[PBE0-D3(BJ)//ωB97X-D3(BJ)] the gas-phase oxidative addition CoCp(CO) + HBr → CoHCpBr(CO) (remark: the same calculation in ωB97M-V missed its lab check on activation energies): Δ‡H at 298 K (triplet PES, referenced to separated reactants) = 5.4 kJ mol⁻¹